With r²SCAN, we obtain for a Ti$_\text{i}$ center in monoclinic ZrO$_2$ (lowest-energy state along the hop path) (remark: a rival form or path lies close; not checked against measurements) a lowest eigenvalue of the elastic dipole tensor in charge state +4, with the Fermi level at the VBM (positive for lattice expansion) of 3.1 eV, a P$_2$ (principal elastic dipole components ordered P$_1$ ≤ P$_2$ ≤ P$_3$, positive = expansive), q = +4, E$_F$ = E$_{VBM}$ of 16.2 eV and a highest principal component of the elastic dipole tensor, P$_{max}$ (charge state +4, Fermi level at the valence band maximum, positive for expansion of the host) of 27.5 eV.

Calculations on a Ga$_\text{i}$ center in 3C-SiC (F$\bar{4}$3m) (lowest-energy state along the hop path) with r²SCAN (remark: a rival form or path lies close; not checked against measurements) yield a lowest eigenvalue of the elastic dipole tensor in charge state +3, with the Fermi level at the VBM (positive for lattice expansion) of 17.2 eV, a P$_2$ (principal elastic dipole components ordered P$_1$ ≤ P$_2$ ≤ P$_3$, positive = expansive), q = +3, E$_F$ = E$_{VBM}$ of 18.0 eV and a highest principal component of the elastic dipole tensor, P$_{max}$ (charge state +3, Fermi level at the valence band maximum, positive for expansion of the host) of 19.2 eV.

With DD-r2SCAN, we obtain for interstitial H next to interstitial O in monoclinic HfO2 (P21/c) (in its lowest form at each charge) (remark: the pair may not be bound; the supercell may bias an open shell's anisotropy; not checked against measurements) a lowest eigenvalue of the elastic dipole tensor in charge state +2, with the Fermi level at the VBM (positive for lattice expansion) of 0.2 eV, a P$_2$ (principal elastic dipole components ordered P$_1$ ≤ P$_2$ ≤ P$_3$, positive = expansive), q = +2, E$_F$ = E$_{VBM}$ of 14.4 eV and a highest principal component of the elastic dipole tensor, P$_{max}$ (charge state +2, Fermi level at the valence band maximum, positive for expansion of the host) of 20.2 eV.

Calculations on interstitial Mn in C (Fd-3m) (in the lowest form on its migration path) with r²SCAN (remark: this method missed its lab check) yield a lowest principal elastic dipole moment at charge 0 (positive sign: defect expands the lattice) of 17.1 eV, a middle principal value of the elastic dipole tensor P$_{ij}$ at q = 0 (positive = expands the crystal) of 38.1 eV and a highest principal component of the elastic dipole tensor, P$_{max}$ (charge state 0, positive for expansion of the host) of 81.7 eV.

Calculations on an Ir$_\text{i}$ center in alpha-quartz SiO$_2$ (P3$_2$21) (charge-state-specific ground-state geometry) with HSE06 (remark: the supercell may bias an open shell's anisotropy; not checked against measurements) yield a lowest eigenvalue of the elastic dipole tensor in charge state +2, with the Fermi level at the VBM (positive for lattice expansion) of -4.8 eV, a P$_2$ (principal elastic dipole components ordered P$_1$ ≤ P$_2$ ≤ P$_3$, positive = expansive), q = +2, E$_F$ = E$_{VBM}$ of 3.5 eV and a highest principal component of the elastic dipole tensor, P$_{max}$ (charge state +2, Fermi level at the valence band maximum, positive for expansion of the host) of 6.1 eV.

With DD-r2SCAN, we obtain for a N$_\text{O}$-F$_\text{O}$ pair in beta-Ga$_2$O$_3$ (charge-state-specific ground-state geometry) (remark: not checked against measurements) a lowest principal elastic dipole moment at charge 0 (positive sign: defect expands the lattice) of 4.3 eV, a middle principal value of the elastic dipole tensor P$_{ij}$ at q = 0 (positive = expands the crystal) of 5.5 eV and a highest principal component of the elastic dipole tensor, P$_{max}$ (charge state 0, positive for expansion of the host) of 5.6 eV.

Calculations on a Ge$_\text{i}$ center in c-In$_2$O$_3$ (lowest-energy state along the hop path) with r²SCAN (remark: depends on the cell's size; a rival form or path lies close; not checked against measurements) yield a lowest eigenvalue of the elastic dipole tensor in charge state +4, with the Fermi level at the VBM (positive for lattice expansion) of 26.8 eV, a P$_2$ (principal elastic dipole components ordered P$_1$ ≤ P$_2$ ≤ P$_3$, positive = expansive), q = +4, E$_F$ = E$_{VBM}$ of 30.1 eV and a highest principal component of the elastic dipole tensor, P$_{max}$ (charge state +4, Fermi level at the valence band maximum, positive for expansion of the host) of 34.7 eV.

With r²SCAN, we obtain for an As$_\text{i}$ center in diamond cubic Si (Fd$\bar{3}$m) (lowest-energy state along the hop path) (remark: this method missed its lab check) a lowest eigenvalue of the elastic dipole tensor in charge state -1, with the Fermi level at the VBM (positive for lattice expansion) of 3.5 eV, a P$_2$ (principal elastic dipole components ordered P$_1$ ≤ P$_2$ ≤ P$_3$, positive = expansive), q = -1, E$_F$ = E$_{VBM}$ of 6.0 eV and a highest principal component of the elastic dipole tensor, P$_{max}$ (charge state -1, Fermi level at the valence band maximum, positive for expansion of the host) of 23.5 eV.

With PBEsol, we obtain for a H$_\text{i}$ center in theta-Al$_2$O$_3$ (C2/m) (lowest-energy state along the hop path) (remark: not checked against measurements) a lowest eigenvalue of the elastic dipole tensor in charge state +1, with the Fermi level at the VBM (positive for lattice expansion) of -1.2 eV, a P$_2$ (principal elastic dipole components ordered P$_1$ ≤ P$_2$ ≤ P$_3$, positive = expansive), q = +1, E$_F$ = E$_{VBM}$ of 3.1 eV and a highest principal component of the elastic dipole tensor, P$_{max}$ (charge state +1, Fermi level at the valence band maximum, positive for expansion of the host) of 5.8 eV.

With DD-r2SCAN, we obtain for a Cl$_\text{N}$ center in wurtzite AlN (charge-state-specific ground-state geometry) (remark: not checked against measurements) a lowest eigenvalue of the elastic dipole tensor in charge state +2, with the Fermi level at the VBM (positive for lattice expansion) of 10.5 eV, a P$_2$ (principal elastic dipole components ordered P$_1$ ≤ P$_2$ ≤ P$_3$, positive = expansive), q = +2, E$_F$ = E$_{VBM}$ of 10.5 eV and a highest principal component of the elastic dipole tensor, P$_{max}$ (charge state +2, Fermi level at the valence band maximum, positive for expansion of the host) of 25.1 eV.

Calculations on interstitial N in wurtzite GaN (P63mc) (in its lowest form at each charge) with DD-r2SCAN (remark: not checked against measurements) yield a lowest eigenvalue of the elastic dipole tensor in charge state +1, with the Fermi level at the VBM (positive for lattice expansion) of 12.7 eV, a P$_2$ (principal elastic dipole components ordered P$_1$ ≤ P$_2$ ≤ P$_3$, positive = expansive), q = +1, E$_F$ = E$_{VBM}$ of 14.3 eV and a highest principal component of the elastic dipole tensor, P$_{max}$ (charge state +1, Fermi level at the valence band maximum, positive for expansion of the host) of 22.7 eV.

With RPBE, we obtain for the complex formed by a monovacancy and vanadium on a lattice site in face-centered cubic Au (lowest-energy state along the hop path) (remark: the same calculation in PBEsol missed its lab check) a lowest principal elastic dipole moment (positive sign: defect expands the lattice) of -7.8 eV, a middle principal value of the elastic dipole tensor P$_{ij}$ (positive = expands the crystal) of -7.5 eV and a largest principal value of the elastic dipole tensor (positive for lattice expansion) of -7.5 eV.

Calculations on N on O's site next to a vacancy of O in hexagonal La2O3 (P-3m1) (in the lowest form on its migration path) with HSE06 (remark: a rival form or path lies close; not checked against measurements) yield a lowest eigenvalue of the elastic dipole tensor in charge state -1, with the Fermi level at the VBM (positive for lattice expansion) of 6.2 eV, a P$_2$ (principal elastic dipole components ordered P$_1$ ≤ P$_2$ ≤ P$_3$, positive = expansive), q = -1, E$_F$ = E$_{VBM}$ of 10.0 eV and a highest principal component of the elastic dipole tensor, P$_{max}$ (charge state -1, Fermi level at the valence band maximum, positive for expansion of the host) of 10.5 eV.

With HSE06, we obtain for a Va$_\text{N}$-P$_\text{N}$ pair in β-Si$_3$N$_4$ (lowest-energy state along the hop path) (remark: a rival form or path lies close; not checked against measurements) a lowest eigenvalue of the elastic dipole tensor in charge state +1, with the Fermi level at the VBM (positive for lattice expansion) of -3.4 eV, a P$_2$ (principal elastic dipole components ordered P$_1$ ≤ P$_2$ ≤ P$_3$, positive = expansive), q = +1, E$_F$ = E$_{VBM}$ of 15.7 eV and a highest principal component of the elastic dipole tensor, P$_{max}$ (charge state +1, Fermi level at the valence band maximum, positive for expansion of the host) of 27.4 eV.

With HSE06, we obtain for O on As's site next to a vacancy of Ga in zinc-blende GaAs (F-43m) (in its lowest form at each charge) a lowest principal elastic dipole moment at charge 0 (positive sign: defect expands the lattice) of -18.4 eV, a middle principal value of the elastic dipole tensor P$_{ij}$ at q = 0 (positive = expands the crystal) of -18.4 eV and a highest principal component of the elastic dipole tensor, P$_{max}$ (charge state 0, positive for expansion of the host) of -1.6 eV.

Calculations on a Si$_\text{i}$ center in rutile GeO$_2$ (P4$_2$/mnm) (lowest-energy state along the hop path) with PBEsol (remark: not checked against measurements) yield a lowest eigenvalue of the elastic dipole tensor in charge state +4, with the Fermi level at the VBM (positive for lattice expansion) of 19.1 eV, a P$_2$ (principal elastic dipole components ordered P$_1$ ≤ P$_2$ ≤ P$_3$, positive = expansive), q = +4, E$_F$ = E$_{VBM}$ of 23.5 eV and a highest principal component of the elastic dipole tensor, P$_{max}$ (charge state +4, Fermi level at the valence band maximum, positive for expansion of the host) of 37.3 eV.

Calculations on a Ti$_\text{i}$ center in c-BN (lowest-energy state along the hop path) with r²SCAN (remark: a rival form or path lies close; not checked against measurements) yield a lowest eigenvalue of the elastic dipole tensor in charge state +2, with the Fermi level at the VBM (positive for lattice expansion) of 42.9 eV, a P$_2$ (principal elastic dipole components ordered P$_1$ ≤ P$_2$ ≤ P$_3$, positive = expansive), q = +2, E$_F$ = E$_{VBM}$ of 49.4 eV and a highest principal component of the elastic dipole tensor, P$_{max}$ (charge state +2, Fermi level at the valence band maximum, positive for expansion of the host) of 51.2 eV.

With PBEsol, we obtain for a Va$_\text{Ni}$-Zn$_\text{Ni}$ pair in MnP-type NiSi (Pnma) (lowest-energy state along the hop path) (remark: a rival form or path lies close; not checked against measurements) a lowest principal elastic dipole moment (positive sign: defect expands the lattice) of -1.6 eV, a middle principal value of the elastic dipole tensor P$_{ij}$ (positive = expands the crystal) of 0.4 eV and a largest principal value of the elastic dipole tensor (positive for lattice expansion) of 2.5 eV.

Calculations on a Se$_\text{O}$ center in InGaZnO$_4$ (P2/m) (cation-ordered structure, lowest-energy configuration for each charge state) with r²SCAN (remark: not checked against measurements) yield a lowest eigenvalue of the elastic dipole tensor in charge state +2, with the Fermi level at the VBM (positive for lattice expansion) of 14.8 eV, a P$_2$ (principal elastic dipole components ordered P$_1$ ≤ P$_2$ ≤ P$_3$, positive = expansive), q = +2, E$_F$ = E$_{VBM}$ of 18.9 eV and a highest principal component of the elastic dipole tensor, P$_{max}$ (charge state +2, Fermi level at the valence band maximum, positive for expansion of the host) of 33.8 eV.